Calculated properties

Compound  Method  Remark  Result
amorphous Ge0.53Ti0.22Al0.06Te0.19O1.97  r2SCAN+rVV10  a learned potential made the glass  density 4.265 g/cm^3; E-modulus 65.8 GPa; average number of nearest neighbors per cation 4.38; average bond length 1.824 Å; per-atom formation energy -2.01 eV/atom
amorphous Zr0.62Nb0.24Hf0.14O2.12  DFT (r2SCAN)  a learned potential made the glass  ε(0) 23.2
amorphous Si19Te81  r2SCAN+rVV10  a learned potential made the glass  density 4.989 g/cm^3; E-modulus 17.2 GPa; average CN 2.46; average bond length 2.646 Å; per-atom formation energy 0.0592 eV/atom
amorphous La0.77Lu0.23O1.5  r2SCAN with HSE06's shift  a learned potential made the glass  computed Tauc gap 4.79 eV; refractive index n at λ = 633 nm 2.058
amorphous Fe0.63Co0.13W0.1B0.14  DFT (r2SCAN)  a learned potential made the glass  density 9.212 g/cm^3; average CN 12.4; average bond length 2.535 Å; per-atom formation energy 0.125 eV/atom
amorphous silicon lanthanum aluminum oxynitride (La/(Si+La+Al) = 0.28, Al/(Si+La+Al) = 0.05, N/(N+O) = 0.19)  r2SCAN+rVV10  a learned potential made the glass  density 3.780 g/cm^3; E-modulus 80.8 GPa; average number of nearest neighbors per cation 4.75; average bond length 2.004 Å; per-atom formation energy -2.82 eV/atom
amorphous In0.16Se0.84  r2SCAN+rVV10  a learned potential made the glass  density 4.776 g/cm^3; E-modulus 18.9 GPa; average CN 2.66; average bond length 2.545 Å; per-atom formation energy -0.153 eV/atom
amorphous Ta0.5Zr0.34Hf0.16O2.25  DFT (r2SCAN)  a learned potential made the glass  ε(0) 19.5
amorphous Si60Al23Ca17 oxynitride with 59% N  DFT (r2SCAN)  a learned potential made the glass  ε(0) 9.10
amorphous lanthanum silicon oxynitride (Si/(La+Si) = 0.11, N/(N+O) = 0.42)  r2SCAN with HSE06's shift  a learned potential made the glass  computed Tauc gap 2.95 eV; refractive index n at λ = 633 nm 2.369
amorphous Ta0.77Zr0.23O2.39  DFT (r2SCAN)  a learned potential made the glass  ε(0) 19.9
amorphous La0.61Ta0.33Al0.06O1.83  r2SCAN with HSE06's shift  a learned potential made the glass  computed Tauc gap 5.12 eV; refractive index n at λ = 633 nm 2.080
amorphous Sn0.76Ge0.24O2  r2SCAN+rVV10  a learned potential made the glass  density 5.975 g/cm^3; E-modulus 103 GPa; average number of nearest neighbors per cation 5.56; average bond length 2.018 Å; per-atom formation energy -1.70 eV/atom
amorphous Ge0.12Si0.19Sb0.22Se0.47  r2SCAN+rVV10  a learned potential made the glass  density 4.303 g/cm^3; E-modulus 21.2 GPa; average CN 2.86; average bond length 2.483 Å; per-atom formation energy -0.194 eV/atom
amorphous silicon-boron-hydrogen (15 at.% Si, 52 at.% B and 33 at.% H, 1.622 g/cm3)  r2SCAN with HSE06's shift  a learned potential made the glass; this method failed a lab check: refractive index  refractive index n at λ = 633 nm 2.758
amorphous Zr57Hf43 oxynitride with 39% N  DFT (r2SCAN)  a learned potential made the glass  ε(0) 26.7
amorphous Zr84W16 oxide  DFT (r2SCAN)  a learned potential made the glass  ε(0) 20.8
amorphous Si95Ti5 oxide  DFT (r2SCAN)  a learned potential made the glass  ε(0) 3.98
amorphous Ge42Sb24Se34  r2SCAN with HSE06's shift  a learned potential made the glass  refractive index n at λ = 1550 nm 4.395
amorphous boron-nitrogen-hydrogen (39 at.% B, 26 at.% N and 35 at.% H, 2.630 g/cm3)  r2SCAN with HSE06's shift  a learned potential made the glass; this method failed a lab check: refractive index  refractive index n at λ = 633 nm 2.427
amorphous Ti0.82Nb0.18O2.09  r2SCAN with HSE06's shift  a learned potential made the glass  computed Tauc gap 3.93 eV; refractive index n at λ = 633 nm 2.429
amorphous Zn0.41Ga0.32In0.27Ox  DFT (r2SCAN)  a learned potential made the glass  ε(0) 12.9
amorphous Hf0.57Ti0.38Ta0.05O2.02  r2SCAN with HSE06's shift  a learned potential made the glass  computed Tauc gap 4.10 eV; refractive index n at λ = 633 nm 2.240
amorphous Al0.53Si0.4B0.07O1.7  DFT (r2SCAN)  a learned potential made the glass  ε(0) 5.75